{"formula": "MoS2 on MoSe2", "xc": "HSE06 with r2SCAN's spin-orbit shift", "calculated lower sheet's gap [eV]": 1.79, "calculated upper sheet's gap [eV]": 2.07}
{"formula": "tetragonal La8GeP5", "sg": "I-4", "xc": "r2SCAN", "mass that the first step takes up as Mg [%]": 1.3}
{"formula": "Fm-3m YSb(100) on C2/c Bi2Se3O10(110)", "xc": "r2SCAN+rVV10", "shortest distance across [Å]": 2.22, "interface dipole [eV]": 0.470}
{"formula": "TiN (100) (Fm-3m) deposited on OsP2 (010) (Pnnm), coincidence cell 2", "xc": "r2SCAN+rVV10 with HSE06 band edges", "remark": "this method failed a lab check: a barrier's change between two metals on one substrate", "electron barrier [eV]": 0.0455, "hole barrier [eV]": 1.33}
{"formula": "I41md TaAs(103) on I4/mcm Ta2B(211), fit 2", "xc": "r2SCAN+rVV10", "work of separation [J/m²]": 3.59, "shortest distance across [Å]": 2.25, "contact potential [eV]": 0.273}
{"formula": "HfSi/Ge (110) stack", "xc": "r2SCAN", "interface energy [J/m²]": 1.14}
{"formula": "graphite–monolayer SnS2 interface", "xc": "r2SCAN+rVV10", "unrelaxed work of separation [J/m²]": 0.296, "spacing [Å]": 3.40, "work function of the contact [eV]": 4.41, "change of vacuum level on adding the sheet [eV]": 0.783}
{"formula": "Fm-3m HoAs(100) on P63/mmc Ru(0001), fit 2", "xc": "r2SCAN+rVV10", "work of separation [J/m²]": 2.64, "shortest distance across [Å]": 2.51, "contact potential [eV]": -1.14}
{"formula": "F-43m InSb(110) on Amm2 BaTiO3(010)", "xc": "r2SCAN+rVV10 with HSE06 band edges", "valence offset (film less substrate) [eV]": 3.06, "conduction offset (film less substrate) [eV]": -0.371}
{"formula": "NaScO2 (10-14) (R-3m)/ZnCl2 (010) (Pna2_1)", "xc": "r2SCAN+rVV10", "work of separation [J/m²]": 0.700, "shortest distance across [Å]": 1.95, "interface dipole [eV]": -2.33}
{"formula": "P63/mmc Mg(0001) on P21/c La2SiO5(010), fit 2", "xc": "r2SCAN+rVV10", "shortest distance across [Å]": 2.02, "interface dipole [eV]": 1.58}
{"formula": "MgTi2O5 (110) (Cmcm)/MgTiO3 (01-12) (R-3)", "xc": "r2SCAN+rVV10", "work of separation [J/m²]": 1.54, "shortest distance across [Å]": 1.86, "interface dipole [eV]": -0.00522}